Relaxed structures from a DFT study of a Si dangling bond (backed by three O) near the interface of SiO2 on the polar faces of 4H-SiC

They can include metastable forms and reference structures, such as a clean host or a free molecule. Learned potentials proposed many of the starting structures, and made any amorphous part.

A reaction's end (C91H10O63SSi120), relaxed in r2SCAN:
285
Lattice="11.0972 0 0 -0.4268 11.089 0 -0.8096 0.6209 25.9901" pbc="T T T"
C 4.046 4.622 0.521
C 4.928 1.628 0.645
C 3.164 7.62 0.631
C 7.956 1.04 0.736
C 0.967 5.298 0.726
C 6.145 6.859 0.726
C 8.274 9.041 0.727
C 10.85 0.112 0.765
C 1.881 2.377 0.759
C 10.008 3.05 0.781
C 7.026 3.885 0.783
C 9.177 6.065 0.811
C 0.176 8.289 0.804
C 5.302 9.811 0.785
C 2.314 10.554 0.758
Si 3.619 2.89 1.239
Si 2.746 5.847 1.176
Si 6.59 2.172 1.348
Si 5.729 5.124 1.302
Si 4.87 8.082 1.34
Si 1.89 8.813 1.343
Si 7.027 10.324 1.284
Si 1.457 0.658 1.379
Si 0.6 3.576 1.38
Si 8.731 4.316 1.388
Si -0.232 6.583 1.431
Si 7.846 7.322 1.352
Si 9.982 9.502 1.385
Si 4.03 11.037 1.361
Si 9.629 1.364 1.492
C 2.746 5.841 3.128
C 6.589 2.148 3.235
C 3.615 2.893 3.165
C 5.723 5.107 3.2
C 7.873 7.317 3.235
C 4.872 8.071 3.222
C 1.9 8.803 3.232
C 7.028 10.312 3.198
C 4.03 11.033 3.24
C 1.465 0.666 3.259
C 9.598 1.386 3.327
C 0.614 3.606 3.259
C 8.731 4.354 3.261
C -0.225 6.57 3.286
C 9.998 9.521 3.263
Si 5.305 3.383 3.843
Si 2.336 4.122 3.82
Si 4.444 6.338 3.825
Si 6.587 8.568 3.837
Si 6.165 0.428 3.863
Si 3.18 1.175 3.856
Si 0.206 1.893 3.917
Si 8.294 2.631 3.887
Si 10.441 4.842 3.888
Si 7.434 5.592 3.853
Si 1.492 7.07 3.85
Si 9.579 7.802 3.887
Si 3.601 9.305 3.866
Si 0.616 10.025 3.881
Si 8.722 10.75 3.899
C 5.309 3.379 5.743
C 2.339 4.124 5.732
C 7.439 5.595 5.745
C 4.45 6.342 5.728
C 1.49 7.073 5.746
C 6.587 8.564 5.736
C 6.165 0.416 5.754
C 3.18 1.171 5.758
C 0.197 1.896 5.791
C 8.293 2.631 5.768
C 10.44 4.849 5.767
C 9.582 7.806 5.769
C 3.603 9.303 5.76
C 0.619 10.029 5.774
C 8.721 10.755 5.778
Si 1.478 0.668 6.402
Si 9.575 1.396 6.384
Si 6.582 2.137 6.377
Si 3.609 2.892 6.384
Si 0.636 3.628 6.379
Si 8.725 4.361 6.37
Si 5.726 5.11 6.359
Si 2.759 5.843 6.38
Si -0.22 6.578 6.37
Si 7.861 7.327 6.362
Si 4.881 8.066 6.37
Si 1.904 8.797 6.389
Si 10.007 9.531 6.398
Si 7.011 10.277 6.394
Si 4.032 11.025 6.39
C 8.729 4.36 8.247
C 5.723 5.114 8.242
C -0.216 6.583 8.246
C 7.859 7.334 8.237
C 1.476 0.672 8.29
C 9.574 1.394 8.256
C 6.579 2.129 8.258
C 3.61 2.888 8.283
C 0.641 3.63 8.257
C 2.756 5.844 8.278
C 4.883 8.066 8.265
C 1.904 8.799 8.279
C 10.008 9.537 8.281
C 7.011 10.281 8.285
C 4.031 11.023 8.285
Si 6.99 3.861 8.836
Si 9.159 6.117 8.828
Si 7.872 0.92 8.913
Si 4.879 1.654 8.936
Si 1.906 2.403 8.923
Si 10.036 3.109 8.85
Si 4.03 4.611 8.916
Si 1.05 5.348 8.91
Si 6.161 6.834 8.888
Si 3.186 7.568 8.916
Si 0.195 8.303 8.901
Si 8.293 9.048 8.903
Si 5.306 9.786 8.92
Si 2.328 10.525 8.915
Si -0.667 11.269 8.907
C 10.048 3.1 10.712
C 6.983 3.853 10.685
C 9.159 6.123 10.676
C 7.876 0.925 10.823
C 1.903 2.412 10.828
C 4.034 4.613 10.822
C 1.048 5.346 10.82
C 6.163 6.834 10.785
C 3.19 7.571 10.823
C 0.19 8.298 10.791
C 8.293 9.048 10.798
C 5.307 9.788 10.824
C 2.323 10.527 10.803
C -0.671 11.278 10.799
C 4.877 1.654 10.863
Si 8.729 4.359 11.105
Si 1.468 0.679 11.411
Si 6.604 2.168 11.444
Si 5.768 5.096 11.388
Si -0.26 6.564 11.399
Si 7.878 7.303 11.392
Si 1.892 8.803 11.42
Si 10.011 9.547 11.398
Si 7.018 10.283 11.44
Si 9.584 1.43 11.452
Si 3.596 2.904 11.495
Si 0.601 3.626 11.459
Si 2.761 5.847 11.455
Si 4.899 8.065 11.465
Si 4.018 11.002 11.476
C 8.736 4.344 12.829
C 1.473 0.681 13.268
C 5.811 5.083 13.268
C -0.287 6.537 13.301
C 7.897 7.275 13.289
C 1.874 8.801 13.295
C 10.014 9.564 13.266
C 7.018 10.285 13.329
C 9.582 1.459 13.43
C 6.618 2.182 13.37
C 0.562 3.631 13.415
C 2.779 5.863 13.361
C 4.918 8.061 13.41
C 4.016 10.985 13.396
C 3.577 2.923 13.454
Si 7.632 5.442 13.803
Si 9.594 7.819 13.848
Si 8.351 2.884 13.883
Si 5.341 3.411 13.946
Si 10.191 4.797 13.858
Si 4.55 6.303 13.918
Si 1.417 7.077 13.9
Si 0.614 10.05 13.891
Si 8.727 10.786 13.928
Si 6.166 0.437 13.952
Si 3.16 1.151 13.961
Si 0.223 1.879 13.997
Si 2.245 4.198 14.045
Si 6.663 8.533 13.973
Si 3.552 9.223 14.029
C 8.713 4.41 15.154
H 1.256 7.15 15.348
O 4.789 6.164 15.547
O 9.545 7.955 15.478
O 0.669 10.219 15.539
O 6.053 0.474 15.565
O 2.957 1.035 15.594
O 5.492 3.605 15.58
O 7.001 8.578 15.606
O 3.316 8.958 15.647
O 8.739 10.538 15.561
O 0.428 1.666 15.66
O 2.001 4.48 15.666
Si 8.505 9.026 16.131
Si 1.533 0.552 16.225
H 8.691 4.449 16.24
Si 5.188 4.903 16.493
Si 6.225 0.772 17.125
H 10.386 1.724 17.082
Si 2.409 5.137 17.099
O 2.451 6.753 17.092
Si 3.071 8.255 17.103
O 7.428 1.831 17.317
O 3.894 4.574 17.407
O 6.316 5.25 17.59
O 8.823 8.984 17.69
O 4.867 1.415 17.75
O 4.54 8.201 17.76
O 6.13 10.423 17.805
O 1.232 11.513 17.827
O 9.995 1.496 17.938
O 2.079 9.104 18.062
O 1.514 4.597 18.334
Si 8.607 2.161 18.378
O 8.773 3.78 18.503
Si 5.608 9.092 18.563
O 8.98 6.492 18.686
Si 8.422 8.004 18.907
O 6.806 8.072 18.912
Si 1.482 10.331 18.937
Si 4.555 2.206 19.134
Si 5.913 4.998 19.174
O 3.001 2.618 19.278
O 5.529 3.449 19.356
Si 8.73 5.086 19.463
H 4.827 5.872 19.602
Si 1.891 3.719 19.659
O 0.074 10.039 19.66
O 8.156 1.47 19.774
O 4.893 9.604 19.909
O 7.235 5.216 20.079
O 0.533 3.013 20.194
O 9.053 8.608 20.249
O 2.525 10.663 20.156
O 4.963 1.188 20.313
O 9.804 4.883 20.646
Si 4.079 10.773 20.646
H 5.428 7.156 20.831
Si 10.09 9.704 20.814
O 2.446 4.663 20.886
Si 8.67 1.181 21.274
Si -0.511 3.616 21.294
O 9.25 10.998 21.309
O 9.528 2.487 21.725
O 1.063 6.711 21.756
S 6.219 7.398 21.878
H 5.595 8.558 22.115
O -0.239 9.029 22.073
O 7.352 0.951 22.21
Si 1.661 5.261 22.184
O 4.555 10.64 22.195
O 0.417 4.23 22.496
Si 0.195 7.644 22.758
Si 5.63 11.523 23.059
O 9.973 6.792 23.202
O 2.535 5.523 23.521
O 5.202 1.551 23.822
O 1.14 7.924 24.049
O 8.839 4.455 24.093
O 4.083 3.688 24.221
O 9.768 2.031 24.319
O 3.941 8.171 24.286
O 2.396 10.111 24.339
O 8.707 10.38 24.349
O 6.162 10.636 24.286
O -0.002 11.226 24.335
O 2.611 1.575 24.367
O 5.075 5.954 24.406
O 6.7 8.241 24.404
Si 9.601 5.87 24.47
Si 3.662 5.161 24.634
Si 4.065 2.194 24.75
Si 2.443 8.555 24.773
Si 5.317 7.493 24.852
Si 7.319 9.689 24.876
Si 1.497 11.308 24.906
Si 9.636 11.627 24.894
Si 8.796 3.12 25.044
O 7.442 2.136 25.323
O -0.082 5.654 25.283
O 8.566 6.754 25.357
H 0.993 3.008 25.654
H 6.247 4.496 25.679
H -0.654 8.866 25.698
H 4.464 10.442 25.682

A reaction's end (C91H10O63SSi120), relaxed in r2SCAN:
285
Lattice="11.0972 0 0 -0.4268 11.089 0 -0.8096 0.6209 25.9901" pbc="T T T"
C 4.051 4.628 0.514
C 4.929 1.631 0.647
C 3.159 7.624 0.635
C 7.956 1.043 0.737
C 0.97 5.299 0.726
C 6.143 6.862 0.72
C 8.274 9.045 0.727
C 10.85 0.116 0.766
C 1.882 2.38 0.759
C 10.008 3.054 0.781
C 7.027 3.889 0.782
C 9.18 6.067 0.812
C 0.175 8.292 0.804
C 5.301 9.815 0.785
C 2.314 10.559 0.758
Si 3.621 2.894 1.236
Si 2.748 5.851 1.175
Si 6.591 2.175 1.348
Si 5.731 5.129 1.3
Si 7.846 7.325 1.348
Si 4.869 8.084 1.338
Si 1.888 8.818 1.345
Si 7.027 10.327 1.283
Si 1.457 0.662 1.38
Si 0.601 3.578 1.381
Si 8.732 4.319 1.389
Si -0.23 6.585 1.431
Si 9.981 9.506 1.386
Si 4.03 11.041 1.361
Si 9.629 1.367 1.493
C 2.747 5.843 3.127
C 6.59 2.15 3.235
C 3.616 2.896 3.163
C 5.723 5.109 3.199
C 7.873 7.319 3.232
C 4.872 8.074 3.221
C 1.9 8.806 3.233
C 7.028 10.314 3.198
C 4.03 11.036 3.241
C 1.465 0.668 3.26
C 9.598 1.389 3.328
C 0.615 3.609 3.259
C 8.732 4.356 3.261
C -0.223 6.572 3.285
C 9.998 9.523 3.264
Si 5.305 3.386 3.842
Si 2.337 4.125 3.819
Si 4.445 6.341 3.824
Si 1.493 7.072 3.85
Si 6.588 8.57 3.836
Si 6.165 0.43 3.862
Si 3.181 1.178 3.856
Si 0.206 1.896 3.918
Si 8.294 2.633 3.888
Si 10.442 4.844 3.888
Si 7.434 5.595 3.852
Si 9.579 7.804 3.886
Si 3.602 9.307 3.866
Si 0.616 10.027 3.882
Si 8.722 10.752 3.898
C 5.309 3.381 5.743
C 2.339 4.126 5.731
C 7.439 5.596 5.744
C 4.45 6.344 5.728
C 1.49 7.074 5.746
C 6.587 8.566 5.735
C 6.165 0.418 5.754
C 3.18 1.173 5.758
C 0.197 1.898 5.792
C 8.293 2.632 5.768
C 10.44 4.85 5.767
C 9.582 7.808 5.768
C 3.603 9.305 5.76
C 0.619 10.031 5.775
C 8.721 10.756 5.778
Si 1.478 0.67 6.402
Si 9.576 1.397 6.385
Si 6.582 2.139 6.376
Si 3.609 2.893 6.384
Si 0.636 3.63 6.379
Si 8.725 4.362 6.37
Si 5.726 5.112 6.359
Si 2.759 5.845 6.38
Si -0.22 6.579 6.37
Si 7.862 7.328 6.361
Si 4.881 8.068 6.369
Si 1.904 8.799 6.389
Si 10.007 9.533 6.397
Si 7.011 10.278 6.394
Si 4.033 11.027 6.389
C 8.729 4.361 8.247
C 5.724 5.114 8.242
C -0.215 6.584 8.246
C 7.859 7.335 8.237
C 1.476 0.673 8.29
C 9.574 1.395 8.256
C 6.579 2.13 8.258
C 3.61 2.889 8.283
C 0.641 3.631 8.257
C 2.756 5.845 8.278
C 4.883 8.067 8.264
C 1.904 8.799 8.279
C 10.008 9.538 8.281
C 7.011 10.282 8.285
C 4.031 11.023 8.285
Si 6.99 3.862 8.836
Si 9.159 6.117 8.827
Si 7.872 0.92 8.913
Si 4.879 1.655 8.936
Si 1.906 2.404 8.923
Si 10.036 3.11 8.85
Si 4.031 4.612 8.916
Si 1.05 5.349 8.91
Si 6.161 6.834 8.888
Si 3.186 7.569 8.916
Si 0.195 8.303 8.901
Si 8.294 9.049 8.903
Si 5.306 9.787 8.92
Si 2.328 10.526 8.915
Si -0.667 11.269 8.907
C 10.048 3.099 10.712
C 6.983 3.853 10.686
C 9.159 6.123 10.676
C 7.876 0.925 10.823
C 1.903 2.412 10.828
C 4.035 4.613 10.823
C 1.048 5.346 10.82
C 6.163 6.834 10.785
C 3.19 7.571 10.823
C 0.19 8.298 10.791
C 8.293 9.048 10.797
C 5.307 9.787 10.824
C 2.323 10.527 10.803
C -0.671 11.278 10.799
C 4.877 1.654 10.863
Si 8.729 4.359 11.105
Si 1.468 0.678 11.411
Si 6.604 2.168 11.444
Si 5.768 5.096 11.389
Si -0.26 6.564 11.399
Si 7.878 7.303 11.392
Si 1.893 8.802 11.42
Si 10.011 9.546 11.397
Si 7.018 10.282 11.44
Si 9.584 1.43 11.452
Si 3.596 2.904 11.495
Si 0.601 3.625 11.458
Si 2.761 5.847 11.456
Si 4.899 8.064 11.465
Si 4.018 11.002 11.476
C 8.736 4.343 12.829
C 1.472 0.68 13.268
C 5.811 5.082 13.269
C -0.288 6.536 13.301
C 7.897 7.274 13.29
C 1.874 8.799 13.294
C 10.013 9.563 13.266
C 7.019 10.283 13.328
C 9.581 1.458 13.43
C 6.618 2.18 13.372
C 0.562 3.63 13.415
C 2.779 5.862 13.362
C 4.918 8.06 13.41
C 4.016 10.984 13.397
C 3.577 2.921 13.455
Si 7.632 5.441 13.804
Si 9.594 7.818 13.848
Si 8.351 2.883 13.883
Si 5.341 3.409 13.947
Si 10.191 4.796 13.858
Si 4.551 6.302 13.919
Si 1.417 7.076 13.9
Si 0.614 10.048 13.89
Si 8.727 10.785 13.928
Si 6.167 0.434 13.951
Si 3.16 1.149 13.961
Si 0.222 1.877 13.997
Si 2.246 4.196 14.044
Si 6.663 8.533 13.972
Si 3.552 9.221 14.029
C 8.713 4.409 15.154
H 1.255 7.148 15.347
O 4.79 6.162 15.549
O 9.545 7.954 15.478
O 0.668 10.216 15.537
O 6.057 0.461 15.565
O 2.956 1.032 15.594
O 5.491 3.604 15.581
O 7 8.577 15.606
O 3.314 8.953 15.646
O 8.739 10.536 15.561
O 0.427 1.663 15.66
O 2.003 4.474 15.666
Si 8.504 9.024 16.131
Si 1.531 0.549 16.224
H 8.691 4.448 16.24
Si 5.186 4.901 16.496
Si 6.222 0.768 17.124
H 10.387 1.713 17.084
Si 2.407 5.132 17.1
O 2.446 6.747 17.092
Si 3.067 8.25 17.102
O 7.432 1.819 17.313
O 3.893 4.573 17.411
O 6.314 5.244 17.597
O 4.867 1.433 17.732
O 8.819 8.981 17.691
O 4.536 8.192 17.759
O 6.112 10.422 17.819
O 1.227 11.507 17.826
O 9.997 1.486 17.94
O 2.074 9.098 18.059
O 1.511 4.587 18.333
Si 8.608 2.15 18.376
O 8.773 3.77 18.496
Si 5.599 9.083 18.57
O 8.977 6.484 18.678
Si 8.418 7.995 18.903
O 6.802 8.063 18.91
Si 1.476 10.324 18.935
Si 4.554 2.2 19.128
Si 5.916 4.993 19.181
O 3 2.608 19.278
O 5.521 3.449 19.371
Si 8.734 5.076 19.455
H 4.84 5.876 19.618
Si 1.89 3.708 19.657
O 0.066 10.027 19.655
O 8.152 1.465 19.772
O 4.878 9.577 19.919
O 7.243 5.207 20.082
O 0.533 3.001 20.193
O 2.517 10.657 20.154
O 4.971 1.164 20.285
O 9.05 8.588 20.251
O 9.806 4.873 20.64
Si 4.071 10.76 20.646
H 5.469 7.084 20.841
Si 10.084 9.693 20.811
O 2.443 4.655 20.883
Si 8.662 1.169 21.273
Si -0.512 3.604 21.293
O 9.242 10.986 21.303
O 9.525 2.476 21.722
O 1.062 6.703 21.757
S 6.047 7.689 21.881
O -0.243 9.022 22.071
O 7.345 0.939 22.209
Si 1.66 5.252 22.181
H 6.751 6.591 22.19
O 4.524 10.655 22.198
O 0.414 4.222 22.494
Si 0.195 7.639 22.757
Si 5.62 11.505 23.057
O 9.973 6.784 23.2
O 2.538 5.509 23.516
O 5.212 1.541 23.836
O 8.836 4.456 24.092
O 1.137 7.92 24.051
O 4.111 3.692 24.224
O 9.767 2.035 24.319
O 3.93 8.179 24.304
O 2.385 10.114 24.338
O 8.709 10.383 24.349
O 6.157 10.613 24.279
O -0.002 11.238 24.334
O 2.616 1.583 24.368
O 5.082 5.968 24.375
O 6.727 8.221 24.422
Si 9.612 5.864 24.473
Si 3.674 5.164 24.626
Si 4.074 2.195 24.752
Si 5.315 7.507 24.841
Si 2.434 8.56 24.779
Si 7.324 9.685 24.874
Si 1.497 11.318 24.906
Si 9.636 11.632 24.894
Si 8.794 3.121 25.045
O 7.442 2.137 25.324
O -0.071 5.647 25.282
O 8.583 6.75 25.36
H 0.993 3.011 25.654
H 6.248 4.498 25.678
H -0.654 8.871 25.699
H 4.463 10.446 25.682

A reaction's end (C91H10O63SSi120), relaxed in r2SCAN:
285
Lattice="11.0972 0 0 -0.4268 11.089 0 -0.8096 0.6209 25.9901" pbc="T T T"
C 4.045 4.63 0.518
C 3.168 7.628 0.624
C 7.952 1.038 0.737
C 4.92 1.633 0.654
C 0.976 5.307 0.739
C 6.151 6.866 0.708
C 8.271 9.025 0.702
C 10.842 0.111 0.757
C 1.876 2.382 0.758
C 10.003 3.049 0.772
C 7.024 3.889 0.771
C 9.182 6.067 0.81
C 0.178 8.289 0.8
C 5.297 9.818 0.783
C 2.308 10.561 0.758
Si 3.613 2.896 1.241
Si 2.75 5.858 1.182
Si 6.588 2.174 1.345
Si 5.73 5.129 1.291
Si 7.85 7.32 1.35
Si 4.872 8.088 1.335
Si 1.89 8.819 1.34
Si 7.028 10.321 1.268
Si 1.449 0.661 1.376
Si 0.595 3.58 1.376
Si 8.731 4.316 1.38
Si -0.229 6.587 1.437
Si 9.977 9.499 1.374
Si 4.025 11.041 1.363
Si 9.625 1.366 1.487
C 2.748 5.847 3.131
C 6.588 2.152 3.233
C 3.612 2.898 3.165
C 5.723 5.111 3.192
C 7.872 7.319 3.232
C 4.873 8.074 3.218
C 1.9 8.806 3.229
C 7.029 10.312 3.189
C 4.028 11.036 3.24
C 1.461 0.669 3.257
C 9.597 1.389 3.324
C 0.612 3.611 3.257
C 8.73 4.357 3.255
C -0.225 6.574 3.289
C 9.995 9.522 3.255
Si 5.304 3.388 3.84
Si 2.334 4.128 3.819
Si 7.434 5.594 3.85
Si 4.446 6.342 3.824
Si 6.588 8.572 3.834
Si 6.166 0.429 3.857
Si 3.178 1.179 3.855
Si 0.204 1.897 3.915
Si 8.293 2.634 3.884
Si 10.439 4.845 3.887
Si 1.492 7.074 3.851
Si 9.577 7.806 3.886
Si 3.601 9.308 3.864
Si 0.614 10.027 3.876
Si 8.721 10.753 3.893
C 5.309 3.383 5.741
C 2.338 4.128 5.731
C 7.438 5.597 5.742
C 4.451 6.345 5.727
C 1.489 7.076 5.746
C 6.587 8.567 5.733
C 6.166 0.419 5.75
C 3.179 1.175 5.757
C 0.197 1.9 5.79
C 8.293 2.634 5.765
C 10.438 4.852 5.766
C 9.581 7.81 5.768
C 3.603 9.306 5.758
C 0.618 10.032 5.771
C 8.721 10.757 5.775
Si 1.477 0.671 6.4
Si 9.575 1.398 6.383
Si 6.582 2.14 6.374
Si 3.608 2.895 6.383
Si 0.635 3.631 6.378
Si 8.724 4.363 6.37
Si 5.726 5.113 6.358
Si 2.759 5.847 6.38
Si -0.22 6.581 6.369
Si 7.861 7.329 6.36
Si 4.881 8.069 6.369
Si 1.903 8.801 6.388
Si 10.007 9.534 6.396
Si 7.012 10.28 6.392
Si 4.033 11.028 6.387
C 8.729 4.362 8.247
C 5.724 5.116 8.242
C -0.215 6.587 8.246
C 7.86 7.337 8.236
C 1.476 0.675 8.29
C 9.575 1.396 8.255
C 6.579 2.132 8.257
C 3.61 2.89 8.282
C 0.641 3.633 8.257
C 2.756 5.847 8.278
C 4.884 8.069 8.264
C 1.904 8.802 8.278
C 10.009 9.54 8.281
C 7.012 10.284 8.284
C 4.032 11.026 8.284
Si 6.991 3.863 8.836
Si 9.16 6.119 8.828
Si 7.872 0.923 8.913
Si 4.88 1.657 8.936
Si 1.907 2.406 8.923
Si 10.037 3.112 8.85
Si 4.031 4.614 8.915
Si 1.05 5.351 8.91
Si 6.162 6.836 8.887
Si 3.186 7.571 8.915
Si 0.195 8.306 8.902
Si 8.294 9.051 8.902
Si 5.306 9.789 8.919
Si 2.329 10.528 8.915
Si -0.667 11.272 8.908
C 10.049 3.102 10.712
C 6.983 3.855 10.687
C 9.16 6.126 10.677
C 7.877 0.928 10.824
C 1.904 2.415 10.829
C 4.035 4.616 10.822
C 1.048 5.349 10.82
C 6.164 6.836 10.785
C 3.191 7.574 10.822
C 0.192 8.301 10.793
C 8.294 9.051 10.798
C 5.308 9.791 10.823
C 2.325 10.53 10.804
C -0.67 11.281 10.8
C 4.878 1.657 10.865
Si 8.73 4.361 11.105
Si 1.47 0.681 11.412
Si 6.604 2.17 11.448
Si 5.769 5.099 11.389
Si -0.26 6.568 11.402
Si 7.88 7.306 11.392
Si 1.895 8.806 11.422
Si 10.012 9.549 11.4
Si 7.019 10.285 11.44
Si 9.585 1.433 11.454
Si 3.598 2.907 11.497
Si 0.601 3.628 11.459
Si 2.761 5.85 11.454
Si 4.9 8.068 11.463
Si 4.02 11.004 11.477
C 8.737 4.346 12.829
C 1.475 0.684 13.27
C 5.813 5.086 13.269
C -0.287 6.541 13.305
C 7.899 7.278 13.29
C 1.878 8.803 13.299
C 10.016 9.566 13.27
C 7.021 10.286 13.329
C 9.583 1.461 13.432
C 6.619 2.182 13.38
C 0.563 3.633 13.416
C 2.779 5.865 13.358
C 4.919 8.062 13.405
C 4.019 10.987 13.399
C 3.579 2.927 13.457
Si 7.633 5.445 13.803
Si 8.353 2.886 13.886
Si 10.192 4.8 13.859
Si 4.548 6.306 13.914
Si 1.42 7.079 13.903
Si 9.595 7.823 13.854
Si 0.618 10.052 13.893
Si 8.729 10.788 13.93
Si 6.169 0.434 13.96
Si 3.164 1.154 13.961
Si 0.224 1.881 14
Si 5.343 3.415 13.953
Si 2.247 4.202 14.045
Si 6.662 8.534 13.969
Si 3.558 9.223 14.033
C 8.713 4.414 15.154
H 1.264 7.151 15.351
O 4.774 6.169 15.544
O 9.54 7.961 15.485
O 0.678 10.221 15.541
O 6.058 0.441 15.576
O 2.965 1.04 15.595
O 5.497 3.618 15.586
O 6.993 8.579 15.604
O 8.735 10.54 15.563
O 0.431 1.666 15.663
O 2.002 4.488 15.666
O 3.34 8.951 15.653
Si 8.493 9.03 16.133
Si 1.541 0.555 16.225
H 8.691 4.453 16.238
Si 5.181 4.917 16.497
Si 6.241 0.744 17.135
H 10.409 1.698 17.118
Si 2.409 5.142 17.101
O 2.456 6.758 17.102
Si 3.1 8.252 17.113
O 7.459 1.792 17.301
O 3.892 4.576 17.412
O 6.295 5.296 17.594
O 8.782 8.996 17.698
O 1.669 0.431 17.826
O 4.902 1.431 17.756
O 4.564 8.184 17.784
O 6.126 10.4 17.84
O 10.012 1.475 17.972
O 2.113 9.116 18.062
O 1.514 4.59 18.333
Si 8.616 2.149 18.372
O 8.782 3.773 18.448
O 9.04 6.504 18.627
Si 5.618 9.067 18.618
Si 8.435 7.991 18.911
Si 1.504 10.339 18.933
O 6.819 8.059 19.017
Si 4.591 2.227 19.136
Si 5.918 5.061 19.19
O 3.032 2.624 19.275
O 5.543 3.494 19.364
Si 8.769 5.092 19.391
O 0.093 10.026 19.643
Si 1.908 3.71 19.652
H 4.864 5.939 19.685
O 8.137 1.498 19.779
O 7.29 5.291 20.006
O 4.902 9.585 19.957
O 2.542 10.687 20.15
O 0.558 2.985 20.183
O 4.993 1.197 20.312
O 9.088 8.567 20.258
O 9.813 4.848 20.597
Si 4.092 10.781 20.659
Si -0.986 9.694 20.798
O 2.45 4.658 20.881
Si 8.665 1.159 21.268
Si -0.499 3.591 21.268
O 9.248 10.98 21.266
O 9.545 2.46 21.71
O 1.063 6.71 21.741
H 7.541 3.914 21.84
H 5.714 3.299 21.904
O -0.212 9.046 22.065
O 7.357 0.885 22.207
Si 1.652 5.256 22.169
O 4.533 10.656 22.211
O 0.409 4.225 22.472
S 6.515 4.04 22.681
Si 0.215 7.658 22.747
Si 5.622 11.505 23.079
O 9.99 6.819 23.203
O 2.51 5.506 23.518
O 5.167 1.505 23.861
O 1.165 7.935 24.032
O 8.925 4.473 24.104
O 4.085 3.694 24.236
O 9.738 2.019 24.303
O 3.95 8.228 24.269
O 6.681 8.228 24.29
O 2.386 10.139 24.337
O 8.708 10.359 24.331
O 6.162 10.636 24.313
O -0.014 11.233 24.331
O 2.582 1.606 24.381
O 5.025 6.006 24.352
Si 9.634 5.902 24.48
Si 3.644 5.171 24.629
Si 4.048 2.196 24.767
Si 5.309 7.524 24.833
Si 2.45 8.583 24.766
Si 7.318 9.655 24.84
Si 1.481 11.327 24.908
Si 9.618 11.621 24.883
Si 8.78 3.122 25.027
O 7.431 2.132 25.328
O -0.052 5.702 25.292
O 8.571 6.771 25.354
H 0.989 3.014 25.653
H 6.245 4.49 25.666
H -0.651 8.861 25.695
H 4.455 10.451 25.681
